First-principles data

Formula; Space group; System; Method; Remark; Result
diamond cubic Si; Fd-3m; Ge on Si's site next to N on Si's site, net spin 1 μB at charge 0 and 0 μB at charge -1; DD-r2SCAN; such barriers missed their lab check, and real ones can be far lower; "classical activation energy for electron capture at charge 0, from the CC diagram 0.01 eV; Marcus barrier for electron capture in charge state 0 0.00 eV; non-radiative hole-capture barrier by Marcus theory, starting from charge state -1 0.38 eV"
non-crystalline Ga-Zn oxide of metal composition Ga:Zn = 2:1; -; O atom (bonded to 2 Ga and 1 Zn at 1.83 to 1.96 Å) (the higher in coupling of 2 such), sample 8, generated by quenching, no defect introduced; LAK on r2SCAN geometries; "such values missed their lab check; a learned potential made the glass"; ¹⁷O NMR quadrupolar coupling parameter C_Q 5.14 MHz
the aqueous cleavage of the Si-O bond of Si(OH)F2-OSiH3 (a cluster model of SiO2) by water; -; 6 further explicit waters, in pure water, associative path; ωB97M-V/SMD//B3LYP-D4; this method missed its lab check; relative Gibbs energy of the post-reaction complex (25 °C, separated reactants as zero) 18.5 kJ/mol
the reaction RhCl3* → RhCl2* + Cl* on Rh(111) precovered with 11.9 H per nm²; -; 1.01 nm² cell; harmonic transition-state theory on RPBE//rev-vdW-DF2; may be too fast, as any rise to the separated fragments isn't counted; "base-10 logarithm of the forward reaction rate constant in s⁻¹ at 200 °C 10.0; base-10 logarithm of the forward reaction rate constant in s⁻¹ at 300 °C 10.5; base-10 logarithm of the forward reaction rate constant in s⁻¹ at 400 °C 10.8; base-10 logarithm of the reaction probability per incident gas molecule at 300 °C, if not blocked by the layer 0.0"
Ru; Fm-3m, no. 225; shear plane (111), shear direction [1-10], remaining stresses zero; r2SCAN; "this method missed its lab check; in r2SCAN an instability sets in before the peak"; "τ_ideal (true shear stress, first peak) 26.6 GPa; normalized ideal shear strength τ_max/G 0.174"
a-InGaZnO (In:Ga:Zn = 1:3:2); -; Zn atom (bonded to 4 O at 1.98 to 2.18 Å), sample 8, generated by quenching, no defect introduced; LAK on r2SCAN geometries; "such values missed their lab check; a learned potential made the glass"; ⁶⁷Zn quadrupole coupling C_Q (eQV_zz/h) -14.4 MHz
tetragonal SrTiO3; -; Au_Ti, charge 0, spin 1/2, about C1 symmetry, nucleus: O with 1 Ti at 1.95 Å, 1 Au at 1.99 Å and 3 Sr at 2.63 to 2.81 Å, 1.99 Å from the atom with the most spin; DD-PBE0 on HSE06 geometries; "this charge is never the stable one; some of the distortion may be the host's own"; "¹⁷O isotropic hyperfine coupling constant -13.7 MHz; ¹⁷O anisotropic HFCC A_aniso (A∥ = A_iso + 2A_aniso) -4.58 MHz; eQV_zz/h at the ¹⁷O nucleus -8.01 MHz; Voronoi atomic spin population ρ 0.024 electrons"
adsorbate-free Au(111) surface; -; ordered monolayer of the phosphonic acid C12H11O3P (R-PO(OH)2 → RPO3H* + ½ H2, R = biphenyl-4-yl), packing density 4.58 molecules/nm², 2 per supercell; rev-vdW-DF2; "not checked against measurements; without the herringbone reconstruction"; "energy change per molecule on reaction of the gas with the uncoated surface (negative if energy is released) -1.11 eV; areal reaction energy ΔE/A (uncoated surface and gas as reference, ΔE < 0 favorable) -5.1 eV/nm²; work function Φ of the uncoated substrate 5.48 eV"
O vacancy in amorphous In–Ga–Zn–O with a cation ratio In:Ga:Zn of 1:1:2; -; 162-atom supercell, sample 4; DD-PBE0 + transition-state theory with r2SCAN prefactors; "a learned potential made the glass; not checked against measurements; corrected for the glass's own relaxation"; "log10 of the defect diffusivity in cm²/s, charge +2, 100 °C -18.0; log10 of the defect diffusivity in cm²/s, charge +2, 200 °C -14.7; log10 of the defect diffusivity in cm²/s, charge +2, 300 °C -12.5; log10 of the defect diffusivity in cm²/s, charge +2, 400 °C -10.9"
a-InGaZnO (In:Ga:Zn = 10:1:1); -; "O atom (bonded to 4 In; 3.18 Å from the defect) at an O vacancy with one H 2.1 Å away (charge -1; as H on metal; the missing O was bonded to 3 In and 1 Zn; the metals nearest to the vacant site are In at 1.6 Å, In at 1.8 Å, Zn at 2.4 Å, In at 2.8 Å and In at 3.5 Å)"; r2SCAN; "such values missed their lab check; a learned potential made the glass; it may ionize in a larger cell; metals trap two of the electrons, and in HSE06 such forms are almost never as stable as charge +1; the sign means little, as η is near 1"; "¹⁷O NMR quadrupolar coupling parameter C_Q 1.23 MHz; EFG tensor asymmetry 0.96"
SiO2(101) (α-cristobalite, 4.9 Si–CH3 nm⁻²); -; "O atom (in O4Ru; bonded to Ru, and to C of the surface) of reacted RuO4 (turned into CH3O4Ru (with CH3 from the slab, on Si)), 0.61 nm⁻² coverage"; HSE06 ΔSCF on r2SCAN+rVV10 geometries; "its lab check passed, but had no case like this; other products may be lower; less sure, as electrons probably drifted into a level that the hole pulls down"; "BE(O 1s) relative to E_vac of the surface prior to adsorption (single-line experimental calibration) 537.66 eV; O 1s binding energy shift relative to the substrate peak 0.91 eV"
hydroxylated w-ZnO(0001) with a bridging OH coverage of 5.6 nm⁻²; -; "C atom (in C4H10Al; bonded to 2 H, C and Al; C-C 1.54 Å, C-Al 2.07 Å) of reacted AlEt3 (split into C4H10Al (on O) and C2H5 (on Zn)), 0.92 nm⁻² coverage"; PBEsol ΔSCF on r2SCAN+rVV10 geometries; "its lab check passed, but had no case like this; the slab has an unscreened polarization field; the slab's own field lowers the top's lines by roughly 0.2 eV against the substrate's; other products may be lower"; BE(C 1s) relative to E_vac of the surface prior to adsorption (single-line experimental calibration) 287.26 eV
bare CoSi2(111), ending in a Si-Co-Si trilayer; -; C atom (bonded to H, 2 C and Hf) of intact adsorbed HfCp(NMe2)3, coverage 0.91 per nm²; r2SCAN ΔSCF on r2SCAN+rVV10 geometries; "not checked against measurements; partly dissociated, with a bond stretched by over 18%; the hole is probably overscreened in this small cell; a charge-transfer final state, so the main line may lie higher"; "core-level C 1s binding-energy shift (relative to C bonded to H, 2 C and Hf in gaseous HfCp(NMe2)3, after adding the adsorbate-free surface's work function) -0.60 eV; final-state (screening) part of the C 1s shift (relative to C bonded to H, 2 C and Hf in gaseous HfCp(NMe2)3, after adding the adsorbate-free surface's work function) -1.41 eV"
hexagonal La2O3; -; V_O-Al_La, charge -1, spin 1/2, on the O site with 4 La at a mean 2.39 Å, about Cs symmetry, nucleus: La with 7 O at 2.36 to 2.77 Å, 4.01 Å from the atom with the most spin, mean of 2 alike; r2SCAN on HSE06 geometries; -; Voronoi atomic spin population ρ 0.003 electrons
monoclinic β-Ga2O3 (C2/m) with 1.67% of the Ga atoms replaced by Lu (6.3×10²⁰ cm⁻³); -; neutral dopants periodically arranged on sites with 6-fold oxygen coordination, undoped lattice constants from r2SCAN, SOC omitted; TASK on r2SCAN geometries; the same calculation in HSE06 missed its lab check; theoretical doping-induced band gap change between the host-like band edges 0.063 eV
Al3Ir; P63/mmc, no. 194; unsupported (11-20) film with a thickness of 0.21 nm, made, 1 monolayer, 300 K, transport along [0001]; PBEsol on rescaled r2SCAN geometries; "not checked against measurements; partly reconstructed from the ideal cut"; "ballistic conductance per unit width 2.44 G₀/nm; area-normalized ballistic conductance 0.886 ×10¹⁵ S/m²; (G_bal/A)/(G_bal/A)_bulk 2.26; (σ/τ)/(σ/τ)_bulk at equal constant τ 1.94"
CdTe; -; V_Cd-Cl_Te, minimum-energy configuration at every charge state; DD-r2SCAN; not checked against measurements; "minimum principal component of the elastic dipole tensor, charge state -1, Fermi level at the valence band maximum (positive for expansion) -8.7 eV; elastic dipole tensor, middle principal component, q = -1, E_F at VBM, positive if the defect expands the lattice -8.7 eV; largest principal value of the elastic dipole tensor in charge state -1 with the Fermi level at the VBM (positive for lattice expansion) -6.3 eV"
theta-Al2O3; C2/m, no. 12; H_i-Hf_Al, charge -1, spin 1/2, on the Al site with 6 O at a mean 1.93 Å, about Cs symmetry, nucleus: O with 3 Al at 1.86 to 1.94 Å and 1 Hf at 2.10 Å, 2.1 Å from the atom with the most spin; r2SCAN on HSE06 geometries; in a test radical the isotropic part was over 25% off the all-electron value; "¹⁷O isotropic hyperfine coupling constant -64.3 MHz; ¹⁷O anisotropic HFCC A_aniso (A∥ = A_iso + 2A_aniso) -11.7 MHz"
Bi2Te3; R-3m, no. 166; (0001) slab, tetradymite structure, 21.0 Å slab, relaxed in the 1×1 cell, cut between atomic planes 2.97 Å apart, with Te outermost on both sides, for the Bi atom 1.71 Å below the outermost atom; r2SCAN+rVV10; -; "outward relaxation relative to the bulk-terminated position 0.01 angstrom; displacement parallel to the surface from the ideal bulk site 0.00 angstrom; net Bader charge 0.78 e; minimum Bi-Te distance 3.06 angstrom"
intermediate of the gas-phase ligand exchange Ru(EtCp)(dmpd) + AlCl3 → Ru(dmpd)Cl + Al(EtCp)Cl2; -; "singlet, with both the old and the new bonds; dmpd: 2,4-dimethylpentadienyl"; r2SCAN-D4//ωB97X-D3(BJ); not checked against measurements; enthalpy relative to the separated reactants at 298 K -5.6 kJ/mol
AlN; -; H_i-C_N, charge +1, Cs symmetry, local vibrational mode: the highest of 2, mainly a stretch of C-H; r2SCAN; -; "KE(defect H)/KE(mode) 0.92; KE(defect C)/KE(mode) 0.08; polar angle θ of the displacement relative to c (defect H) 73 deg"
product complex of the gas-phase protolysis RuCp2 + HBr → RuCpBr + CpH; -; multiplicity: singlet; ωB97X-D3(BJ); -; "molar entropy at 298 K and 1 bar referenced to the isolated reactants -130.6 J/(mol K); overall charge on the first reactant's atoms by Hirshfeld (stockholder) partitioning 0.29 e"
dangling bond on an O atom bonded to two Hf, near the interface between amorphous HfO2 and 1L WSe2; -; 1.2 Å into the amorphous HfO2 from interface 2, total charge 0, reaction: O-H + H′2 → O-H′ + HH′; HISS; "one path at one site in one model; an end point may not be fully relaxed; more than one step, with one saddle converged; not checked against measurements"; energy of the activated complex (ref. charge-neutral passivated site alone and free H2) 1.52 eV
amorphous In-Zn oxide (In:Zn = 2:1); -; "O atom (bonded to 3 In and 1 Zn; 2.84 Å from the defect) at interstitial H (charge +1; as a hydroxyl; nearest metals In at 2.6 Å, In at 2.7 Å, In at 2.7 Å, Zn at 2.8 Å and In at 2.9 Å)"; LAK on r2SCAN geometries; "such values missed their lab check; a learned potential made the glass; includes a lasting rearrangement of the glass"; ¹⁷O NMR quadrupolar coupling parameter C_Q 2.38 MHz
a bilayer of GaSe-type GaInS2 (S-Ga-In-S from the bottom) in AbbA BccB stacking; -; sites lettered from the bottom, anions in capitals; r2SCAN+rVV10; not checked against measurements; "E_VBM relative to the top-surface vacuum level, at k = Γ + 0.21(K − Γ) -6.666 eV; VBM weight on layer 1 from the bottom 24 %; VBM weight on layer 2 from the bottom 76 %; CBM energy at the Γ point referenced to the top-surface vacuum level -4.799 eV; proportion of the conduction-band-edge state localised in layer 1 from the bottom 85 %; proportion of the conduction-band-edge state localised in layer 2 from the bottom 15 %"
TS2 structure for aqueous-phase Ge–Si scission of GeH2(SiH3)-SiH3 (a molecular model of SiGe) by the OH⁻ anion; -; "6 further explicit waters, etchant at 1 mol/L, direct path with no adduct; at this point: H transfer"; ωB97M-V/SMD//B3LYP-D4; -; "IAO charge on the central Ge atom 0.63 e; leaving-silicon IAO charge 0.07 e"
non-crystalline SiC hydrogenated to 42 at.% H (cell formula Si40C44H60); -; reaction Si-CH3 + H2S → Si-SH + CH4 of one molecule with one Si-CH3 bond, one representative site: d(Si–C) = 1.86 Å, attacked Si neighbors 4 C, leaving C neighbors 3 H + 1 Si, ∠Si–C–X = 107°, 113°, 114° from this bond; PBE0-D3(BJ) on r2SCAN+rVV10 geometries; "the glass is a bond-switching model; the highest of 2 saddles"; theoretical supercell bandgap at the Γ point in the transition state 2.04 eV
hydroxylated bixbyite Y2O3(111), with 3.1 bridging OH per nm²; -; reaction O-H* + YCp3 → O-Y(C5H5)2* + CpH (first ligand exchange), 1.94 nm² cell; rev-vdW-DF2//r2SCAN+rVV10; not checked against measurements; "energy of adsorption before reaction, with negative values for bound states -1.26 eV; reaction energy after desorption of the gaseous product, relative to the separated reactants -0.64 eV; reaction energy for the lowest-energy site found, between separated reactants and separated products -0.75 eV; energy change from separated reactants to products still adsorbed on the surface -1.01 eV; desorption energy of the gaseous product 0.38 eV"
HfZrO4; Pc, no. 7; Ta_Hf-N_O, polar orthorhombic phase, Hf and Zr in alternate (001) planes, charge -1, spin 1/2, on the O site with 2 Hf and 2 Zr at a mean 2.19 Å, about C1 symmetry, nucleus: O with 1 Hf at 2.13 Å, 2 Zr at 2.13 to 2.19 Å and 1 Ta at 2.24 Å, 2.24 Å from the atom with the most spin; HSE06; -; "¹⁷O isotropic hyperfine coupling constant 0.00 MHz; ¹⁷O anisotropic HFCC A_aniso (A∥ = A_iso + 2A_aniso) -4.22 MHz; eQV_zz/h at the ¹⁷O nucleus 0.65 MHz; asymmetry parameter of the electric-field-gradient (EFG) tensor 0.81; Voronoi atomic spin population ρ 0.044 electrons; PAW-sphere p spin population of the atom 0.010 electrons"
Al(CH3)2 adsorbed on Al-terminated θ-CuAl2(001) precovered with 1.1 iPr-amd per nm²; -; 1.83 nm² cell, iPr-amd: N,N'-diisopropylacetamidinate; RPBE//rev-vdW-DF2; the same calculation in rev-vdW-DF2 missed its lab check on clean surfaces; reaction energy of formation from solid aluminum, gaseous CH4 and gaseous H2 1.59 eV
amorphous In-Ga-Zn oxide (In:Ga:Zn = 1:1:4); -; "O atom (of a hydroxyl; neighbours Zn at 2.05 Å (which has 4 O), Zn at 2.12 Å (5 O), Zn at 2.13 Å (5 O); H at 0.965 Å; 0.97 Å from the defect) at interstitial H (charge -1; as a hydroxyl; nearest metals Zn at 2.5 Å, Zn at 2.5 Å, In at 2.7 Å, Zn at 2.7 Å and Zn at 2.8 Å)"; LAK on r2SCAN geometries; "such values missed their lab check; a learned potential made the glass; metals trap two of the electrons, and in HSE06 such forms are almost never as stable as charge +1; includes a lasting rearrangement of the glass"; "¹⁷O NMR quadrupolar coupling parameter C_Q -7.65 MHz; EFG tensor asymmetry 0.31"
zircon-type ZrSiO4; -; H_i-V_Si, charge state -3; r2SCAN; such values missed their lab check, which had only other elements; "defect-induced change in the 3d binding energy of one zirconium atom 2.7 Å from the center of the defect (initial-state model, relative to the perfect crystal) -1.31 eV; defect-induced change in the 3d binding energy of one zirconium atom 2.9 Å from the center of the defect (initial-state model, relative to the perfect crystal) -1.53 eV; defect-induced change in the 3d binding energy of one zirconium atom 3.2 Å from the center of the defect (initial-state model, relative to the perfect crystal) -0.90 eV; ΔE_B(Zr 3d) relative to the perfect crystal (initial state, mean of 2 atoms 3.6 Å from the defect centre) -1.54 eV; defect-induced change in the 3d binding energy of one zirconium atom 3.8 Å from the center of the defect (initial-state model, relative to the perfect crystal) -1.48 eV"